Calculated properties

chlorine incorporated in place of oxygen in an amorphous InGaZnO4 network quenched at 270 kelvin per picosecond, charge +1, as a chloride ion, with Cl bonded to Zn at 2.41 Å, In at 2.50 Å, Zn at 2.60 Å; r2SCAN meta-GGA (remark: a learned potential made the glass); harmonic wavenumber of the highest localised defect vibration (host immobilised) 279 cm⁻¹; AIM charge q(Cl) of that atom -0.61 e